DFT results

* Pb3Bi (Pm-3m), (111) surface plane: r²SCAN+rVV10 work function 3.96 eV
* PbSb2O6-type calcium metaantimonate (P-31m): r2SCAN density 5.24 g/cm³, energy above competing phases -78 meV/atom, cohesive energy 4.76 eV/atom
* PdBi (P63/mmc), (10-10) surface plane: PBE work function 4.13 eV
* BaRh2 (P6/mmm): PBE calculated band gap 0.00 eV; vs measured: BaRh2 (C15, Fd-3m): band gap 0 eV (a metal, no gap)
* LiSi2N3 (Cmc21): r2SCAN energy of formation -1.32 eV/atom
* Hg2GeO4 (C2/c): HSE06 calculated least direct gap 2.58 eV
* Ni3VS4 (P-43m): PBE density 4.01 g/cm³, energy above competing phases -37 meV/atom, cohesive energy 4.61 eV/atom, states at Fermi level 0.86 per eV per atom
* MgNb2B5 (R-3m), (0001) surface plane: RPBE adsorption energy of H by RPBE -0.07 eV, adsorption energy of CH3 by RPBE 1.13 eV, adsorption energy of H less that of CH3 by RPBE -1.20 eV
* NaLiTiF6 (P312): HSE06 calculated least direct gap 7.28 eV
* Si(111) with mixed As/OH/Sb termination (1/3 ML each) under +1.4% strain: our DFT code (r²SCAN) ionisation potential 4.88 eV, electron affinity 4.22 eV
* TaRuAs (Pnma): PBEsol net moment 0.00 μB/atom
* Si: silicon with 1 Al, 1 Si and 1 H added, in charge state +2, structure 360b6c: r2SCAN energy from the start 0.45 eV
* NbOsP (Pnma), (210) surface plane: PET-MAD adsorption energy of whole N2 by a learned potential, which relaxed the structures -0.76 eV
* RhInGe (P4/nmm), no spin: r²SCAN+rVV10 calculated band gap 0.00 eV
* LaMgPd2 (Fm-3m): r2SCAN volume 21.2 Å³/atom
* SrCd2Br6 (R-3): rev-vdW-DF2 net moment 0.00 μB/atom
* PbThF8 (Pc): r²SCAN+rVV10 energy of formation -3.27 eV/atom
* Ni2RhZn2 (Cmmm), (100) surface plane: r2SCAN (remark: on (100), next to Rh) energy of CH4's fragments side by side in r2SCAN 0.27 eV
* Bi3ReO8 (I213), N_O: r²SCAN, against HSE06's band edges defect's deepest level, from the nearer band edge 0.90 eV, defect's donor level, below the conduction-band bottom 2.95 eV, dopant acceptor level above the valence-band top 0.90 eV
* HfO2: polar orthorhombic HfO2 with 1 O, 1 Y and 2 H added, and 1 Hf removed, in charge state +1, structure 6b09b7: our DFT code (PBEsol) energy from the start -0.42 eV
* Rh Σ5(310) with B and Zr: VASP (PBEsol) boundary energy -0.217 J/m², segregation energy -1.31 eV per solute, boundary expansion 1.24 Å
* D in Rh–1000 ppm Ir at 150 °C: PBE migration barrier 0.457 eV, trap's binding energy -0.0123 eV
* Ti2Sb (I4/mmm): r2SCAN density 6.37 g/cm³, energy above competing phases -24 meV/atom, cohesive energy 4.52 eV/atom, states at Fermi level 0.70 per eV per atom
* Pt on Ru(0001) at 10000 Pa and 260 °C: our DFT code (PBE) lowest exchange energy with the second layer 0.61 eV, barrier of O + H 0.67 eV, barrier of OH + H 0.28 eV, log10 of the cleaning time in seconds -5.84